DFT results

When Fe substituting for Cu in CuSbTe in Pnma (1 in 8) is calculated with BEEF-vdW (remark: doubtful: the moment doesn't fit the electron count, so bands are partly filled on this k-mesh), the net spin moment of the cell is 2.697 μB and the largest spin moment on one atom is 2.628 μB. We ran DFT-PBEsol on the point defect Zr_Cd in chalcopyrite CdGeP2 in I-42d (sublattice concentration 1/16) and found that its net spin moment of the cell is 1.988 μB and its largest spin moment on one atom is 0.614 μB. When the neutral point defect Va_Cl (site 1 of 2) in Ag2PbSnCl6 in R3 (cell size N_atoms = 30) is calculated with TASK, the net spin moment of the cell is 1.004 μB and the largest spin moment on one atom is 0.134 μB. When the neutral point defect Va_O (5-fold site) in LiBa4Ta3O12 in Im-3m (cell size N_atoms = 40) is calculated with AM05 (remark: doubtful: the moment doesn't fit the electron count, so bands are partly filled on this k-mesh), the net spin moment of the cell is 1.483 μB and the largest spin moment on one atom is 0.266 μB. We ran DFT-PBEsol on the point defect Sb_Se in Zn4SSeTe2 in I-4 (sublattice concentration 1/4) (remark: doubtful) and found that its net spin moment of the cell is 0.335 μB and its largest spin moment on one atom is 0.073 μB. When the point defect Ca_Rb in RbBaBr3 in Pmmn (sublattice concentration 1/6) is calculated with r²SCAN+rVV10, the net spin moment of the cell is 1 μB and the largest spin moment on one atom is 0.079 μB. We ran HSE06+D3(BJ) on the point defect Sb_V (next to 1 S and 5 Se) in Mo2V2S5Se3 in Pm (sublattice concentration 1/4) (remark: doubtful) and found that its net spin moment of the cell is 3.954 μB. We ran DFT-PBEsol on the neutral point defect Va_Ge (site 1 of 2) in ordered Ge1.5Si1.5N4 in P3 (cell size N_atoms = 28) and found that its net spin moment of the cell is 4 μB and its largest spin moment on one atom is 0.644 μB. When the point defect Si_N (site 1 of 7) in Al8N7P in Cm (sublattice concentration 1/14) is calculated with DFT-r2SCAN, the net spin moment of the cell is 1 μB and the largest spin moment on one atom is 0.203 μB. We ran r²SCAN+rVV10 on the point defect P_O (next to 3 Al and 1 Mg) in Mg2GaAl3O8 in R3m (sublattice concentration 1/32) and found that its net spin moment of the cell is 1 μB and its largest spin moment on one atom is 0.430 μB. When the point defect Bi_Se (site 2 of 3) in SrPSe3 in P21/c (sublattice concentration 1/24) is calculated with r²SCAN+D3(BJ)-ATM, the net spin moment of the cell is 1 μB and the largest spin moment on one atom is 0.264 μB. When the point defect Nd_La in LaCoH6 in R-3m (sublattice concentration 1/4) is calculated with DD-r²SCANH, the net spin moment of the cell is 3 μB. When the point defect Ga_Ge in KGeCl3 in P21/m (sublattice concentration 1/6) is calculated with DFT-PBEsol, the net spin moment of the cell is 1 μB and the largest spin moment on one atom is 0.257 μB. When the point defect Pt_Al in B2 FeAl (sublattice concentration 1/16) is calculated with DFT-r2SCAN (remark: doubtful), the net spin moment of the cell is 28.36 μB. When the neutral point defect Co_i in YbCoIn5 in P4/mmm (cell size N_atoms = 28) is calculated with r²SCAN+rVV10 (remark: doubtful), the net spin moment of the cell is 2.196 μB. When the point defect Sn_Cu in CuC2N3 in Cmcm (sublattice concentration 1/6) is calculated with rVV10 (remark: doubtful), the net spin moment of the cell is 0.125 μB and the largest spin moment on one atom is 0.017 μB. When the point defect Ga_Ni (site 1 of 2) in alpha-NiMoO4 in C2/m (sublattice concentration 1/4) is calculated with r²SCAN+rVV10, the net spin moment of the cell is 5 μB and the largest spin moment on one atom is 1.648 μB. When the neutral point defect Va_Li in Li2HOCl in P4mm (cell size N_atoms = 40) is calculated with r²SCAN+D3(BJ), the net spin moment of the cell is 1 μB. When the neutral point defect Va_Sc in ordered Sc0.5In0.5N in P-4m2 (cell size N_atoms = 32) is calculated with OFR2, the net spin moment of the cell is 3 μB and the largest spin moment on one atom is 0.478 μB. When the point defect Na_Ga in InGaZnO4 in R3m (sublattice concentration 1/4) is calculated with r²SCAN+D3(BJ), the net spin moment of the cell is 2 μB and the largest spin moment on one atom is 0.266 μB. We ran TPSS on the point defect K_Ca in CaAgAsO4 in I-4 (sublattice concentration 1/4) and found that its net spin moment of the cell is 1 μB and its largest spin moment on one atom is 0.418 μB. When the neutral point defect Va_Br in Al2S2ClBr in Cm (cell size N_atoms = 36) is calculated with rMGGAC, the net spin moment of the cell is 1.007 μB and the largest spin moment on one atom is 0.247 μB. When a substitutional vanadium impurity at the chromium site (site 2 of 2) in CaCr2Se4 in P2/m (sublattice concentration 1/8) is calculated with r²SCAN+rVV10, the net spin moment of the cell is 23 μB and the largest spin moment on one atom is 3.091 μB. We ran rVV10 on the point defect P_Se (site 6 of 6) in InGa3TeSe3 in P1 (sublattice concentration 1/12) (remark: doubtful: the moment doesn't fit the electron count, so bands are partly filled on this k-mesh) and found that its net spin moment of the cell is 0.549 μB and its largest spin moment on one atom is 0.063 μB. When the point defect N_O (3-fold site) in Zn2HfO4 in C2/m (sublattice concentration 1/20) is calculated with r²SCAN+D3(BJ)-ATM, the net spin moment of the cell is 1 μB and the largest spin moment on one atom is 0.632 μB. We ran DFT-PBEsol on a neutral La vacancy in LaZn3N3 in P63/mmc (42-atom cell) (remark: doubtful) and found that its net spin moment of the cell is 0.246 μB and its largest spin moment on one atom is 0.029 μB. When the point defect Sr_Ti in rutile TiO2 (sublattice concentration 1/16) is calculated with DFT-PBEsol (remark: doubtful: the moment doesn't fit the electron count, so bands are partly filled on this k-mesh), the net spin moment of the cell is 0.889 μB and the largest spin moment on one atom is 0.472 μB. When a neutral P vacancy in Al4P2AsSb in Amm2 (48-atom cell) is calculated with DFT-PBEsol (remark: doubtful), the net spin moment of the cell is 0.210 μB and the largest spin moment on one atom is 0.021 μB. We ran DFT-r2SCAN on Au substituting for Ni in hcp Ni in P63/mmc (1 in 36) (remark: doubtful) and found that its net spin moment of the cell is 23.47 μB. We ran DFT-PBEsol on the neutral point defect Va_In (site 3 of 6) in In6N5As in P3m1 (cell size N_atoms = 36) (remark: doubtful: the moment doesn't fit the electron count, so bands are partly filled on this k-mesh) and found that its net spin moment of the cell is 1.379 μB and its largest spin moment on one atom is 0.322 μB. When the neutral point defect Va_As (site 1 of 4) in Ga4BAs4Sb in R3m (cell size N_atoms = 40) is calculated with DFT (LDA) (remark: doubtful), the net spin moment of the cell is 0.000 μB and the largest spin moment on one atom is 0.000 μB. When the point defect Ba_Cs in CsScTl2Cl6 in R3 (sublattice concentration 1/4) is calculated with DFT-PBEsol, the net spin moment of the cell is 1 μB and the largest spin moment on one atom is 0.187 μB.